First-principles data

optB88-vdW//r²SCAN+rVV10 gives the reaction [C5H4N]* + Ru(EtCp)2 → EtCp* + [C5H4N]Ru(EtCp)* (Ru(EtCp)2 = bis(ethylcyclopentadienyl)ruthenium) at a full inhibitor layer of pyridine (bound by pyridine → C5H4N* + ½ H2; 4.6 per nm²), less one molecule per cell, on bare Mo(110) (1.54 nm² cell) (remark: not checked against measurements; from a constrained structure, not a true saddle) a TS energy relative to separated reactants of 2.90 eV and an activation barrier from the adsorbed state of 4.00 eV.

r2SCAN gives an O vacancy near the interface of SiO$_{2}$ on Si$_{0.5}$Ge$_{0.5}$(001) at the in-plane lattice constant of Si (4.5 Å into the amorphous SiO2 from interface 2, at a site bonded to 2 Si, Fermi level at the VBM of Si0.5Ge0.5, against O2 molecules) (remark: one site in one model; not converged with the cell's size; not checked against measurements) an E^f (q = +2) of 9.14 eV.

r²SCAN+rVV10//rev-vdW-DF2 gives the reaction Ir(C2H4)2(acac)(g) → Ir(s) + 2 C2H4(g) + 3/2 C2H2(g) + 2 CO(g) + 2 H2(g) (acac: acetylacetonate) (remark: this method missed its lab check, putting depositions too far uphill) an electronic contribution to the reaction energy of 7.11 eV, a reaction Gibbs energy at 200 °C with all gaseous species at partial pressures of 1 bar of 1.66 eV, a reaction Gibbs energy at 300 °C with all gaseous species at partial pressures of 1 bar of 0.69 eV and a reaction Gibbs energy at 400 °C with all gaseous species at partial pressures of 1 bar of -0.28 eV.

dielectric-dependent range-separated hybrid r²SCAN gives Cl on S's site in free-standing monolayer 1T-PtS2 (remark: such values missed their lab check) a charge-state transition level (0/1+) referenced to the VBM of 1.56 eV, a charge-state transition level (0/1+) under the CBM of 1.60 eV, a vacuum-referenced (+1/0) charge transition level of -5.70 eV, a charge-state transition level (1-/0) referenced to the VBM of 2.61 eV, a charge-state transition level (1-/0) under the CBM of 0.55 eV and a vacuum-referenced (0/-1) charge transition level of -4.66 eV.

LDA on r²SCAN+rVV10 geometries predicts that the (010) 180° DW in polar Pca21-phase Hf$_{0.982}$Si$_{0.018}$O$_{2}$ (with the tetragonal pattern reversed and the polar layers in register, which is locally Pbca, one random arrangement of 168 sites) (remark: not checked against measurements) has a wall energy of -41 mJ/m² and a mean barrier for the wall to move one step, held flat (with oxygen staying in its cation tetrahedron) of 512 mJ/m².

r2SCAN gives substitutional iron in diamond-cubic Ge (net spin 2 μB at charge 0 and 3 μB at charge -1, in a metastable form at charge -1) (remark: the spin is unsure; may be a broken-symmetry spin state; a lower electronic state was found; depends on the cell's size; such values missed their lab check) a Franck–Condon relaxation energy in charge state 0 after a vertical transition from charge state -1 of 0.06 eV, a HR factor, q = 0, starting at the q = -1 geometry of 7.8, an energy of the effective phonon mode at charge 0, 1D configuration coordinate for the 0/-1 transition of 8 meV, a Franck–Condon relaxation energy in charge state -1 after a vertical transition from charge state 0 of 0.04 eV, a HR factor, q = -1, starting at the q = 0 geometry of 4.2 and an energy of the effective phonon mode at charge -1, 1D configuration coordinate for the 0/-1 transition of 9 meV.

PBEsol (partly with r²SCAN force constants) + T-matrix and Boltzmann transport predicts that a phosphorus-on-gallium substitution in beta-Ga$_{2}$O$_{3}$ (tetrahedral Ga site, charge +2, no free-carrier scattering, 1e20 defects/cm³, averaged over directions) (remark: the same calculation in r2SCAN missed its lab check on dopants that give free carriers; the defect's scattering is probably a little low) has a κ$_{L}$ (300 K, defect IFC perturbation only) of 14.4 W/m·K.

RPBE//r²SCAN+rVV10 predicts that the etch step (*Si)2GeH2 + H(g) → (*Si)GeH3 + *Si• (H• breaking the Ge-Si back bond, from the Ge side; once the site has reacted with 1 H2) on Si$_{0.5}$Ge$_{0.5}$(100)-(2×1), with one H on each dimer atom (at a site where one Ge atom starts bonded to H at 1.53, H at 1.54, Si at 2.39, Si at 2.40 Å, 1.22 nm² cell) (remark: not checked against measurements; one random arrangement of the alloy) has a ΔE$_{rxn}$ (separated reactants → product) of -0.87 eV.